Crystal  Symmetry  System  Theory  Remark  Result
bixbyite Y₂O₃  -  complex of a N-for-O substitution and a N-for-O substitution, charge +3, spin 1/2, about C1 symmetry, nucleus: Y with 4 O at 2.15 to 2.19 Å and 2 N at 2.42 Å, 2.42 Å from the atom with the most spin  r²SCAN on HSE06 geometries  -  net spin on the atom (in its Voronoi cell) 0.046 electrons
4H-SiC  P63mc  Si on C's site next to vanadium (V, which isn't a vacancy) on Si's site, 4H polytype, charge 0, spin 1/2, on the quasi-cubic site of C and the quasi-cubic site of Si, about C1 symmetry, nucleus: C with 3 Si at 1.86 to 1.90 Å and 1 V at 1.90 Å, 1.9 Å from the atom with the most spin  r²SCAN on HSE06 geometries  -  net spin on the atom (in its Voronoi cell) -0.037 electrons
HfO2  Pca21  Lu on Hf's site, charge +1, spin 1, about C1 symmetry, nucleus: Hf with 7 O at 2.02 to 2.18 Å, 3.13 Å from the atom with the most spin  DD-PBE0 on HSE06 geometries  a lower, rearranged state exists; the electron may be partly the host's own  net spin on the atom (in its Voronoi cell) -0.023 electrons
hexagonal La₂O₃  -  complex of a Hf-for-La substitution and an Y-for-La substitution, charge 0, spin 1/2, about C1 symmetry, nucleus: La with 7 O at 2.37 to 3.14 Å, with the most spin  r²SCAN on HSE06 geometries  -  net spin on the atom (in its Voronoi cell) 0.137 electrons
monoclinic ZrO₂  P2₁/c  complex of an Y-for-Zr substitution and an Y-for-Zr substitution, charge -1, spin 1/2, about C1 symmetry, nucleus: Y with 7 O at 2.18 to 2.32 Å, part of the defect, 2.27 Å from the atom with the most spin  HSE  this charge is never the stable one  net spin on the atom (in its Voronoi cell) -0.004 electrons; net s spin on the atom (in its PAW sphere) -0.001 electrons; net p spin on the atom (in its PAW sphere) -0.004 electrons; net d spin on the atom (in its PAW sphere) -0.007 electrons
ordered Hf₀.₅Zr₀.₅O₂  Pc  complex of a Si-for-Hf substitution and the O vacancy, polar orthorhombic phase, Hf and Zr in alternate (001) planes, charge +1, spin 1/2, on the O site with 2 Hf and 2 Zr at a mean 2.19 Å, about C1 symmetry, nucleus: Zr with 6 O at 2.06 to 2.27 Å, 3.4 Å from the atom with the most spin  DD-PBE0 on HSE06 geometries  this charge is never the stable one  net spin on the atom (in its Voronoi cell) 0.167 electrons